{"compound": "amorphous Ti47N33O20 with one Ti atom replaced by Sb", "system": "site average", "method": "PBEsol on r2SCAN geometries", "remark": "not checked against measurements; a learned potential made the glass; some hops differ from the host atom's; only 1 site gave a value; sites were chosen for an easy hop of the host's atom", "difference in vacancy-mediated diffusion activation energy from Ti self-diffusion, taken as barrier difference less vacancy binding energy [eV]": -1.72}
{"compound": "amorphous Ti42C17N41 with one Ti atom replaced by Pd", "system": "site average", "method": "DFT (r2SCAN)", "remark": "not checked against measurements; a learned potential made the glass; some hops end in hardly any well; some hops differ from the host atom's; only 1 site gave a value; sites were chosen for an easy hop of the host's atom", "difference in vacancy-mediated diffusion activation energy from Ti self-diffusion, taken as barrier difference less vacancy binding energy [eV]": -0.59}